formula & space group & case & functional & result \\
\hline
AlCrO2 & R-3m & - & r2SCAN+U & magnetic moment per atom 0.0 μ_B/atom \\
KMn4AsS3 & Amm2 & transition: Néel & r2SCAN linear response, mean field & molecular-field Néel point from a linear-response calculation 1449 K \\
I2 P4 S5 & P1, #1 & - & r2SCAN+rVV10 & mean atomic volume 29 Å^3/atom \\
calcium peroxide (CaO$_{2}$) & Pa$\bar{3}$, #205 & - & DFT-r2SCAN & magnetic moment per atom 0.0 μ_B/atom \\
Bi1 Mg1 Pd5 & P4/mmm, #123 & - & DFT-r2SCAN & mean atomic volume 17 Å^3/atom \\
Ba1 O4 Sr1 V1 & P4/nmm, #129 & transition: Néel & r2SCAN+U fit to orders & molecular-field Néel point (fit to ordered spin states) 206 K; Weiss temperature θ from a fit to spin-configuration energies -238 K; spin-wave bandwidth from exchange constants fitted to magnetic orderings 107 meV; magnon velocity v$_{m}$ by energy-mapping analysis 45.2 km s⁻¹ \\
Mg1 Mn2 O2 P2 Sr2 & I4/mmm, #139 & - & DFT-r2SCAN & formation energy from the elements -1.9 eV per atom \\
Cs2 F6 Th1 & P$\bar{3}$, #147 & - & DFT-PBEsol & formation energy from the elements -3.5 eV per atom \\
TlHgS2 & I222 & - & optB88-vdW & formation energy from the elements -0.2 eV per atom \\
Li1 Mg1 Pd4 Ti4 & P4/mmm, #123 & - & DFT-r2SCAN & magnetic moment per atom 0.0 μ_B/atom \\
manganese bromide (MnBr$_{2}$) & I$\bar{4}$2d, #122 & - & r2SCAN+U+rVV10 fit to orders, mean field & molecular-field Néel point (fit to ordered spin states) 159 K \\
LiNi2FeO4 & P2/m & - & DFT-HSE06 & calculated E$_{g}$ 2.8 eV \\